{"formula": "Mo3S2Se3Te", "sg": "Cm", "case": "sheet, 2 layers", "xc": "HSE06+D3(BJ)", "electron effective mass m* [mₑ]": 0.47}
{"formula": "Pt3Zr2Se10", "sg": "C2/m, monoclinic", "case": "freestanding sheet, 1-layer slab", "xc": "HSE06+D3(BJ)", "remark": "doubtful", "electron effective mass m* [mₑ]": 0.45}
{"formula": "InAl2As3", "sg": "Pmn21", "xc": "PBEsol+D3", "electron effective mass m* [mₑ]": 0.07}
{"formula": "GaCl", "sg": "C2/m, monoclinic", "case": "freestanding sheet, 3-layer", "xc": "r2SCAN+D4", "remark": "doubtful", "electron effective mass m* [mₑ]": 0.51}
{"formula": "Al4CdAs4Se", "sg": "Cm, monoclinic", "xc": "TM", "remark": "doubtful", "electron effective mass m* [mₑ]": 0.34}
{"formula": "SnZrO4", "sg": "I4_1md, tetragonal", "xc": "HSE06 hybrid DFT", "electron effective mass m* [mₑ]": 0.37}
{"formula": "Sr4Si3GeF4", "sg": "Pm, monoclinic", "xc": "TASK", "electron effective mass m* [mₑ]": 0.28}
{"formula": "Al3RhS6", "sg": "R-3, rhombohedral", "xc": "r2SCAN+D3(BJ)-ATM", "electron effective mass m* [mₑ]": 0.70}